Computed values

Calculations on the interface of ZnO with MgxZn1−xO (x = 0.375) on GaN(10−10) with HSE06 with spin–orbit coupling (remark: this method failed a lab check: barrier for holes) yield an Ev(first layer) - Ev(second layer) of 0.374 eV.